Calculated properties

Task: estimate the r2SCAN+SOC result for a neutral Ga vacancy defect (VGa) (10-fold site) in BaGa4Ir2Pd (space group R-3m) (32-site supercell, all Δμ = 0 relative to the elemental phases) (remark: doubtful: it includes the strain energy of another functional's geometry).
Answer: E_f 1.49 eV

Q: What does DFT-PBEsol give for a substitutional Bi impurity at the Ge site (BiGe) (next to 1 Ge, 2 Ir and 1 Rh) in Ca2Ge4IrRh (space group Amm2) (1 of 16 replaced)?
A: The average DOS within approximately ±0.4 eV of the Fermi level is 0.423 states/eV per atom.

Task: estimate the DFT-r2SCAN result for the Ga2SSi (110) surface (space group I-42d) (d_slab = 11.7 Å).
Answer: ionization potential 5.34 eV

Q: What does DFT-HSE06 give for a neutral Ta-on-Fe antisite defect (TaFe) in FeTa3 (space group Pm-3n) (Fe-rich limit, 32-atom supercell) (remark: doubtful: it includes the strain energy of another functional's geometry)?
A: The E_f is -1.02 eV.

Q: What does DFT-r2SCAN give for a (100) film of MgYAl4 (about 9 Å thick ({11-20} on the underlying hexagonal axes), with Zn for the outermost Mg)?
A: The work function is 4.10 eV.

Q: What does DFT-PBEsol give for the InRh4Sn6 (001) surface (space group I-42m) (d_slab = 14.5 Å)?
A: The surface energy γ is 1.08 J m⁻².

Q: What does DFT-PBEsol give for Pd8Cu2In (space group C2/m)?
A: The average DOS within approximately ±0.4 eV of the Fermi level is 0.963 states/eV per atom, the polycrystalline shear modulus in the Voigt-Reuss-Hill approximation is 55.90 GPa, the polycrystalline Young's modulus (Hill) is 152.4 GPa, the Poisson's ratio (Voigt–Reuss–Hill average) is 0.363, the isotropic aggregate VP is 4.765 km/s and the transverse sound velocity vt of the polycrystalline aggregate is 2.210 km/s.

Q: What does DFT-HSE06 give for the AuZnZr2 (110) surface (space group P4/mmm) (d_slab = 8.7 Å)?
A: The work function is 3.84 eV.

Q: What does MACE-MPA-0+D3(BJ) (machine-learned potential) give for NbO7Y3 (space group C2221)?
A: The bulk modulus B0 is 141 GPa.

Q: What does DFT-PBEsol give for a substitutional Cd impurity at the Ga site (CdGa) in CuGaMn (space group P-62m) (1 of 9 replaced)?
A: The cell length a is 7.018 angstrom, the cell length c is 2.733 angstrom, the doped-site bond distance d_avg, averaged over the 12 nearest neighbours is 2.700 angstrom and the change in average atomic volume is 1.947 %.

Q: What does HSE12s give for the Co6Fe5Si (001) surface (space group Immm) (d_slab = 17.7 Å)?
A: The work function is 4.89 eV.

Task: estimate the HSE06+D3(BJ) result for S4Se2TaW2 (space group Cm).
Answer: average DOS within approximately ±0.2 eV of the Fermi level 0.256 states/eV per atom

Task: estimate the DFT-r2SCAN result for the (11-20) surface of SrAuBi (space group P63mc) (7.2 Å film).
Answer: ionization potential 3.76 eV

Task: estimate the r2SCAN+SOC result for GeMo4Si3Zr4 (space group Pm) (remark: doubtful: it includes the strain energy of another functional's geometry).
Answer: energy of mixing ΔE_mix (reference states: ZrMoSi and ZrMoGe, both in space group Pnma) -0.670 meV atom⁻¹

Q: What does DFT-PBEsol give for a substitutional B impurity at the C site (BC) (next to 6 Ti) in C2TaTi3 (space group R-3m) (1 of 8 replaced)?
A: The substitutional energy is 1.15 eV.

Q: What does DFT-r2SCAN give for a neutral Co-on-Pt antisite defect (CoPt) (site 4 of 4) in CoNi3Pt4Si8 (space group Pm) (32 atoms/cell)?
A: The mean outward relaxation of the nearest neighbours around the defect is -0.076 angstrom and the maximum atomic displacement in the host lattice is 0.121 angstrom.

Task: estimate the PBEsol+DMFT result for a neutral Fe vacancy defect (VFe) in AlF6Fe (space group P-31c) (48 atoms/cell).
Answer: largest long-lived d-shell local moment in the paramagnetic state 4.803 μB and largest equal-time local magnetic moment of any d shell 4.822 μB

Task: estimate the DFT-PBEsol result for BaCa4Zn (space group P4/mmm) (remark: without LO-TO splitting).
Answer: highest-frequency Γ mode without LO–TO splitting 182 1/cm

Q: What does SevenNet-0+D3(BJ) (machine-learned potential) give for Al3InN8Si2Zn2 (space group C2)?
A: The bulk modulus B0 is 195 GPa.

Task: estimate the DFT-r2SCAN result for Cu2I3 (space group Cc).
Answer: cell length a 7.251 angstrom, unit-cell parameter b 12.60 angstrom and cell length c 7.189 angstrom

Q: What does PET-OMat-S (machine-learned potential) give for a neutral Ru vacancy defect (VRu) (site 1 of 4) in Al5Ru8Ti3 (space group I4mm) (32-site supercell, all Δμ = 0 relative to the elemental phases)?
A: The E_f is 1.77 eV.

Q: What does DFT-r2SCAN give for the GePtZr (11-20) surface (space group P63mc) (d_slab = 6.4 Å)?
A: The calculated E_gap is 0.00 eV.

Q: What does DFT-PBEsol give for NpPd2Si2 (space group I4/mmm) (remark: not the ground state)?
A: The formation energy from the elements is -0.56 eV/atom.

Q: What does DFT-PBEsol give for As2In5NP2 (space group Cm)?
A: The bulk modulus B0 is 69 GPa.

Task: estimate the DFT-r2SCAN result for a substitutional Cd impurity at the Au site (CdAu) in AuRu2Y3 (space group P4/mmm) (1 of 4 replaced).
Answer: average DOS within approximately ±0.4 eV of the Fermi level 0.497 states/eV per atom

Task: estimate the DFT-r2SCAN result for Fe substituting for Pt (next to 12 Pt) in Pt7Cu (space group Fm-3m) (1 in 28).
Answer: average DOS within approximately ±0.4 eV of the Fermi level 1.012 states/eV per atom, spin polarisation near the Fermi level -0.21 % and maximum local spin moment 3.510 μB

Task: estimate the TM result for MnIr2Co (space group I-4m2) (remark: doubtful: it includes the strain energy of another functional's geometry).
Answer: formation energy from the elements -0.10 eV/atom

Q: What does DFT (LDA) give for a substitutional Si impurity at the Al site (SiAl) (site 2 of 2) in Al4GeO10Ti (space group Amm2) (25% Si-doped)?
A: The calculated occupied-unoccupied gap is 0.000 eV.

Q: What does r2SCAN+rVV10 give for Ba4CuPdZn2 (space group P-6m2)?
A: The average DOS within approximately ±0.2 eV of the Fermi level is 0.839 states/eV per atom.

Q: What does DFT-r2SCAN give for the ordered LaP0.8As0.2 (001) surface (space group Immm) (d_slab = 10.6 Å)?
A: The work function is 3.25 eV.

Task: estimate the DFT-r2SCAN result for the Al2Ga2NP3 (11-20) surface (space group R3m) (d_slab = 3.7 Å).
Answer: ionization potential 6.03 eV

Task: estimate the DFT-r2SCAN result for a substitutional P impurity at the N site (P_N) (next to 3 Nb and 3 V) in N5Nb3V2 (space group P-6m2) (1 of 20 replaced).
Answer: average DOS within approximately ±0.4 eV of the Fermi level 0.186 states/eV per atom